DFT results

O interstitial in amorphous InGaZnO4, where the defect of charge 0 is a peroxide species, first O coordinated to Ga at 1.88 Å and Zn at 2.07 Å, second to Zn at 2.00 and 2.22 Å, EF at the bottom of the conduction band, with respect to 1/2 O2 / HSE (remark: a learned potential made the glass; not checked against measurements, and a related check on crystals missed; one site in one model; includes a lasting rearrangement of the glass) / E_form, charge state -2: -1.17 eV
interstitial H near the interface of SiO2 on Si(111), 5.3 Å into the amorphous SiO2 from interface 2, bonded to 1 O at charge +1, bonded to 1 Si at charge -1, Fermi level at the VBM of Si, against H2 molecules / HISS (remark: one site in one model; its depth differs with its charge; not checked against measurements) / E_form(q = +1): 0.74 eV
interstitial O near the interface of SiO2 on the polar faces of 4H-SiC (model 3), 0.3 Å into the 4H-SiC from interface 1, the Si face, (0001), of 4H-SiC against SiO2, bonded to 2 Si at charge 0, bonded to 2 Si at charge -2, Fermi level at the VBM of 4H-SiC, against O2 molecules / r²SCAN (remark: one site in one model; the defect moves or rebonds away from this site; not checked against measurements) / E_form(q = 0): 0.94 eV
O adatom on Rh(111) already carrying 9.9 F atoms/nm², in-plane cell area 1.01 nm² / RPBE//rev-vdW-DF2 (remark: the same calculation in rev-vdW-DF2 missed its lab check on clean surfaces) / formation energy with H2O(g) and H2(g) as reference states: 1.29 eV / change in adsorption energy relative to the clean surface (positive = weaker binding): 0.68 eV